formula, symmetry, theory, remark, mixing enthalpy with respect to Cmmm Na2HgBr4 and Cmmm Na2HgCl4 [meV atom⁻¹]
Na2HgBr2Cl2, Cmmm, LDA, doubtful: it includes the strain energy of another functional's geometry, -16.58
Na2HgBr3Cl, "Amm2, No. 38", LDA, doubtful: it includes the strain energy of another functional's geometry, 6.223